## VNbC2 [P-6m2, No. 187], -1% equibiaxial strain in (0001)
PBEsol results
a-axis lattice constant: 2.997 Å
cell parameter along the c axis: 5.019 Å
ρ_calc: 7.139 g/cm³
average nearest-neighbor distance: 2.108 Å
minimum distance from V to its nearest neighbors: 2.076 Å
longest center-to-vertex distance in the V coordination polyhedron: 2.076 Å

## Ga2AlP3 [Imm2, No. 44]
GFN1-xTB (tight binding) results
V/N: 22.1 Å³/atom

## SiGe3 [P-6m2], +2% uniaxial strain along [1-100]
GFN1-xTB (tight binding) results
lowest optical-branch frequency at the BZ center (negative for an imaginary mode): 44.27 1/cm

## omeiite (OsAs2) [Pnnm], +0.5% biaxial strain in the (010) plane
PBEsol results
longest center-to-vertex distance in the Os coordination polyhedron: 2.490 Å
strain component in the direction normal to (010): -0.197 %

## VPt2Si2Ge [Fmmm, No. 69]
PBE results
V/N: 17.2 Å³/atom

## KLaZr2O6 [Amm2, No. 38]
LDA results
remark: doubtful: it includes the strain energy of another functional's geometry
E_f: -3.51 eV atom⁻¹

## ordered W0.5Mo0.5Se2 [P-6m2, No. 187]
LDA results
directional harmonic mean hole mass ⟨1/m_h*⟩⁻¹: 0.892 m_0

## Ca2PbSnF8 [P4mm, No. 99]
PBE+D3(BJ) results
directional harmonic mean hole mass ⟨1/m_h*⟩⁻¹: 2.250 m_0

## CaMn2SbBi [P3m1]
PBEsol results
remark: doubtful
DOS within ~0.2 eV of E_F: 0.325 states/eV per atom

## LaTiO2Te [P4/mmm, No. 123]
PBE results
DOS within ~0.2 eV of E_F: 0.446 states/eV per atom
spin polarization near the Fermi level: 7.49 %

## ordered Sc0.5Al0.5N [R-3m, No. 166], under uniaxial strain of +3% in the [11-20] direction
r²SCAN results
lowest optical-branch frequency at the BZ center (negative for an imaginary mode): 195.7 1/cm

## Al2SeS [P-6m2], -0.8% biaxial strain in the (0001) plane
PBE+D3(BJ) results
calculated direct band gap: 2.345 eV

## SnSiS4 [P3m1]
HSE06 results
calculated direct band gap: 2.213 eV

## Li2NbBiO6 [R-3, No. 148], +1.5% equibiaxial strain in (0001)
PBE results
strain component in the direction normal to (0001): -1.366 %

## MgZnO2 [P-4m2], +1.2% biaxial strain in the (001) plane
rigid-ion Morse (force field) results
V/N: 11.9 Å³/atom

## CsS2O6 [R-3m, No. 166]
MACE-MPA-0 (machine-learned potential) results
lowest optical-branch frequency at the BZ center (negative for an imaginary mode): -550.5 1/cm